{"formula": "AlInGa4P4Sb2", "sg": "P1", "xc": "DFT-LDA", "remark": "doubtful: it includes the strain energy of another functional's geometry", "ΔE_mix vs. Cm InGa2P2Sb and Cm AlGa2P2Sb [meV/atom]": 1.732}